First-principles data

compound & symmetry & system & functional & remark & result \\
\hline
the reaction CH2OH* → CHOH* + H* on Ni/Si-terminated NiSi(010) (axes b < a < c) & - & - & rev-vdW-DF2 & not checked against measurements & reaction energy at infinite separation of the adsorbed species 0.25 eV \\
the gas-phase protolysis MoO2Br2 + HCl → MoO2BrCl + HBr & - & - & ωB97M-V//ωB97X-D3(BJ) & this method missed its lab check on transition metals' reaction enthalpies & enthalpy change from reactants to products at 298 K 3.7 kJ/mol; ΔG$_r$ at 1 bar and 100 °C 0.9 kJ/mol; ΔG$_r$ at 1 bar and 200 °C 0.0 kJ/mol; ΔG$_r$ at 1 bar and 300 °C -0.9 kJ/mol; ΔG$_r$ at 1 bar and 400 °C -1.8 kJ/mol \\
amorphous Si3N4 with 4.3 NH2 and 4.3 NH per nm² & - & tetrakis(dimethylamido)titanium adsorbed on a full inhibitor layer of acetic acid (bound by AcOH + NH2* → C2H3O2* + NH3; 4.3 per nm²), 1.16 nm² cell, gas at 10 Pa & transition-state theory on rev-vdW-DF2//r2SCAN+rVV10 & not checked against measurements; one patch of a glass that a learned potential made; the slab has a lower form; with estimated vibrations & common logarithm of the fraction of sites occupied by the intact molecule at equilibrium at 250 °C, disregarding reactions -8.7 \\
BBB(a) → B2(a) + B(a) on CoAl(110)-Al/Co & - & - & RPBE//rev-vdW-DF2 & the saddle has no imaginary mode on a rigid slab & transition-state energy relative to the adsorbed reactant 1.24 eV \\
clean (111) facet of Cu & - & tricarbonyl(trimethylenemethane)ruthenium adsorbed on a full inhibitor layer of aniline (bound by aniline → C6H6N* + ½ H2; 5.4 per nm²), 1.48 nm² cell, gas at 10 Pa & transition-state theory on rev-vdW-DF2//r2SCAN+rVV10 & not checked against measurements; with estimated vibrations & common logarithm of the fraction of sites occupied by the intact molecule at equilibrium at 250 °C, disregarding reactions -11.5 \\
a single W adatom on one layer of pseudomorphic W on Mo(110) & - & - & r2SCAN+rVV10 & not checked against measurements; the added element's arrangement is assumed & hopping barrier along the easiest diffusion direction 0.931 eV \\
isolated B⁰–Zr⁰ atom pair & - & lowest electronic state found & scalar-relativistic r2SCAN & - & energy of the highest occupied orbital at an internuclear distance of 0.4 Å -4.04 eV; energy of the highest occupied orbital at an internuclear distance of 0.45 Å -3.70 eV; energy of the highest occupied orbital at an internuclear distance of 0.5 Å -3.19 eV; energy of the highest occupied orbital at an internuclear distance of 0.6 Å -2.52 eV; energy of the highest occupied orbital at an internuclear distance of 0.7 Å -2.25 eV; energy of the highest occupied orbital at an internuclear distance of 0.8 Å -2.22 eV \\
amorphous In-Ga-Zn oxide (In:Ga:Zn = 5:1:6) & - & O atom (neighbours Ga at 1.87 Å (which has 4 O), Zn at 2.01 Å (4 O), In at 2.09 Å (5 O); 2.37 Å from the defect) at an O vacancy (charge +2; the missing O was bonded to 2 In and 1 Zn; nearest metals Zn at 2.1 Å, In at 2.4 Å, In at 2.4 Å, Zn at 3.0 Å and In at 3.3 Å) & r2SCAN ΔSCF & not checked against measurements; a learned potential made the glass; includes a lasting rearrangement of the glass; without the cell's charged background, about 0.2 eV higher per unit of positive charge & ΔBE(O 1s) relative to the O mean in the defect-free film 0.47 eV \\
corundum (alumina) & - & Hf replacing Al (HfAl), charge +1, no free-carrier scattering, 1e20 defects/cm³, averaged over directions & r2SCAN + T-matrix and Boltzmann transport & this method missed its lab check on dopants that give free carriers; the defect's scattering is probably a little low; may not be converged in the phonon mesh & reduction in lattice thermal conductivity at 300 K 33 %; increase in thermal resistivity at 300 K 12 m K/kW \\
amorphous 4:1:1 indium-gallium-zinc oxide & - & O atom (neighbours In at 2.09 Å (which has 5 O), In at 2.18 Å (5 O), In at 2.27 Å (5 O), In at 2.41 Å (5 O); 2.61 Å from the defect) at an O vacancy (charge 0; the missing O was bonded to 2 In and 1 Ga; nearest metals In at 1.6 Å, In at 1.8 Å, Ga at 2.8 Å, In at 3.2 Å and In at 3.9 Å), 1 eV broadening, energy scale calibrated to ZnO's measured peak & LAK with a full core hole on r2SCAN geometries & such values missed their lab check; a learned potential made the glass; includes a lasting rearrangement of the glass & O K-edge XANES onset energy at σ = 0.25 Mb 531.35 eV; intensity-weighted mean energy of the O K-edge absorption (528–548 eV) 538.11 eV; photon energy of the 1st of 4 absorption maxima at the oxygen K edge 533.4 eV; O K-edge XAS peak position (peak 2 of 4) 535.1 eV; energy of the 3rd of 4 peaks in the O K-edge XAS spectrum 541.1 eV; energy of the 4th of 4 peaks in the oxygen K-edge X-ray absorption spectrum 545.3 eV \\
tantalum carbide (TaC) & Fm-3m & O at a vacancy trap on the C sublattice, O next to 6 Ta & r2SCAN & rough, from a coarse k-mesh & relaxation volume ΔV$_{rel}$ 1.1 Å^3 \\
low-cristobalite SiO$_2$ (101) facet terminated by single silanols at 4.9/nm² & - & O atom (in CF2O; bonded to C, and to Si of the surface) of reacted COF2 (turned into CHF2O2 (with OH from the slab, on Si)), coverage 0.61 per nm² & HSE06 ΔSCF on r2SCAN+rVV10 geometries & not checked against measurements; other products may be lower & O 1s BE shift (reference: O attached to C in COF$_2$ vapor) -1.70 eV \\
rhodium aluminide (RhAl) & Pm-3m & free-standing [110] nanowire (d = 0.98 nm), 24 atoms per repeat, as Al12Rh12, 300 K, current along the wire & PBEsol + non-self-consistent spin-orbit coupling on rescaled r2SCAN geometries & not checked against measurements & ballistic conductance 5.04 G₀; Sharvin conductance per unit area 0.521 ×10¹⁵ S/m²; bulk-normalized ballistic conductance per area 1.24; ratio of electrical conductivity to that of the bulk for a common constant relaxation time 0.906 \\
uncovered (0001) face of ruthenium & - & Al atom (bonded to 3 C, and to 3 Ru of the surface) of intact adsorbed AlEt3, coverage 0.99 per nm² & r2SCAN ΔSCF on r2SCAN+rVV10 geometries & not checked against measurements; partly dissociated, with a bond stretched by over 18% & core-level Al 2p3/2 binding-energy shift (relative to Al bonded to 3 C in gaseous AlEt3, after adding the adsorbate-free surface's work function) -1.16 eV; initial-state part of the Al 2p3/2 shift (relative to Al bonded to 3 C in gaseous AlEt3, after adding the adsorbate-free surface's work function) 1.73 eV; final-state (screening) part of the Al 2p3/2 shift (relative to Al bonded to 3 C in gaseous AlEt3, after adding the adsorbate-free surface's work function) -2.89 eV \\
non-crystalline Ga-Zn oxide of metal composition Ga:Zn = 5:1 & - & 102 O atoms, defect-free, quenched sample 1 & LAK on r2SCAN geometries & such values missed their lab check; a learned potential made the glass & mean absolute ¹⁷O quadrupolar coupling constant C_Q over all sites 4.51 MHz; magnitude of the ¹⁷O quadrupole coupling constant C_Q averaged over the 80 atoms with 3 metal nearest neighbors 5.01 MHz; magnitude of the ¹⁷O quadrupole coupling constant C_Q averaged over the 20 atoms with 4 metal nearest neighbors 2.45 MHz \\
reaction HF + GeHF$_2$(GeH$_3$) → GeHF$_3$ + GeH$_4$ in aqueous solution & - & undissociated molecules at 1 mol/L in pure water, no explicit solvent & ωB97M-V/SMD//B3LYP-D4 & checked against only a few measurements; the continuum hydrates HF too weakly & Gibbs free energy of reaction at 25 °C -27.1 kJ/mol; change in electronic energy on reaction -17.8 kJ/mol \\
a single Cu adatom on Ti(0001) under 3% of biaxial tension & - & - & PBEsol & - & minimum adatom–Ti distance in the ground-state adsorption geometry 2.52 Å; perpendicular height over the clean surface's highest atom, in the most favorable site 1.78 Å; unsigned Hirshfeld spin moment of the adatom in its ground-state adsorption site 0.03 μB \\
fcc silver & - & vacancy–Ni complex (VAg–NiAg), in the lowest form on its migration path & r2SCAN & a rival form or path lies close; the same calculation in PBEsol missed its lab check & P$_{min}$, lowest principal value of the elastic dipole tensor P$_{ij}$ (P > 0 for expansion) -8.3 eV; median of the three elastic dipole tensor eigenvalues (positive when the crystal tends to expand) -8.2 eV; maximum eigenvalue of the elastic dipole tensor P$_{ij}$ (positive = expansive) -8.2 eV \\
gaseous C6H6 & - & name: benzene & ωB97M-V//ωB97X-D3(BJ) & - & cation relaxation energy (E$_{relaxed}$ − E$_{neutral}$ geometry) -0.16 eV \\
amorphous 1:4:1 indium-gallium-zinc oxide & - & O atom (bonded to 3 Ga; 2.23 Å from the defect) at an O vacancy holding one H (charge -1; as H on metal; the missing O was bonded to 3 Ga; nearest metals Ga at 1.5 Å, Ga at 1.6 Å, Ga at 2.1 Å, Ga at 2.7 Å and Ga at 3.4 Å) & r2SCAN & such values missed their lab check; a learned potential made the glass; metals trap two of the electrons, and in HSE06 such forms are almost never as stable as charge +1 & ¹⁷O NMR quadrupolar coupling parameter C_Q 5.19 MHz; quadrupolar asymmetry parameter η$_Q$ 0.70 \\
dipolar dissociation (DD) channel e⁻ + Ca(OH)$_2$ → [OH]⁻ + [Ca(OH)]⁺ + e⁻ (gas phase) & - & - & ωB97M-V//ωB97X-D3(BJ) & not checked against measurements & thermodynamic threshold (T = 0 K) 8.35 eV \\
amorphous 1:3:6 indium-gallium-zinc oxide & - & Ga atom (neighbours O at 1.85, 1.88 and 1.92 Å; H at 1.56 Å; nearest metal Zn at 2.88 Å; 1.56 Å from the defect) at interstitial H (charge -1; as H on metal; nearest metals Ga at 1.6 Å, Zn at 2.1 Å, In at 2.7 Å, Zn at 3.2 Å and Ga at 3.3 Å) & HSE06 on r2SCAN geometries & such values missed their lab check; a learned potential made the glass; usually not the lowest form at this charge; includes a lasting rearrangement of the glass & C_Q(⁷¹Ga) -23.8 MHz; quadrupolar asymmetry parameter η$_Q$ 0.25 \\
tetragonal (P42/nmc) ZrO2 with Y on 6.25% of the cation sites and Ta on 6.25% of the cation sites & - & clamped to the polar phase's (001) plane at -2% biaxial strain, in its own lowest orientation, one quasi-random Zr28Y2Ta2O64 cell & r2SCAN & not checked against measurements & shortest axis of the pseudocubic unit cell 4.978 Å; median of the three pseudocubic lattice parameters 5.184 Å; longest pseudocubic lattice constant 5.250 Å \\
gas-phase dissociation Mo(allyl)(CO)2⁺ → Mo(allyl)(CO) + CO⁺ & - & - & ωB97M-V//ωB97X-D3(BJ) & not checked against measurements; a ground state's spin is unsure & energy change on dissociation at 0 K 9.26 eV \\